(0001) In2N2NbTi3 surface (P3m1) by RPBE => adsorption energy of N by RPBE -2.38 eV